Calculations on wz-ZnO ((0001) film, in-plane biaxial strain -3%, best (lowest) unconstrained path found for reversing P in 48 f.u.) with PBEsol (remark: not checked against measurements) yield a polarization switching barrier of 74.5 meV per formula unit.
With LDA, we obtain for Ce-alloyed polar Pca2₁ ZrO2 with Ce on 12.5% of cation sites (zero stress, single Zr28Ce4O64 SQS, homogeneous polarization switching via the tetragonal phase) (remark: not checked against measurements) a polarization switching barrier of 18.5 meV per formula unit, a total energy change on polarization reversal with the dopant configuration frozen of 3.2 meV per formula unit and a c-axis spontaneous polarization, half the polarization change on switching of 49.3 μC/cm2.
Calculations on Ti-alloyed polar Pca2₁ Hf0.5Zr0.5O2 with Ti on 6.25% of cation sites ((001) layer under equibiaxial strain of -1%, one Hf15Zr15Ti2O64 special quasi-random cell, domain-wall-free switching through Pbcm with oxygen displaced across the cation layers) with r2SCAN+rVV10 (remark: not checked against measurements) yield a polarization switching barrier of 131.6 meV per formula unit, a total energy change on polarization reversal with the dopant configuration frozen of 0.4 meV per formula unit and a c-axis spontaneous polarization, half the polarization change on switching of 66.7 μC/cm2.
Calculations on HfO2 in space group Pca2₁ (No. 29) (-3% biaxially strained (001) film, homogeneous polarization reversal, O ions traversing the metal planes, Pbcm path) with r2SCAN+rVV10 (remark: not checked against measurements) yield a polarization switching barrier of 155.3 meV per formula unit and a c-axis spontaneous polarization, half the polarization change on switching of 66.0 μC/cm2.